Simulation summary

(001) Nb4O5 surface [P4_2/nmc], film thickness 9.6 Å by BLYP (remark: doubtful: it includes the strain energy of another functional's geometry) -> surface energy 1.6 J/m^2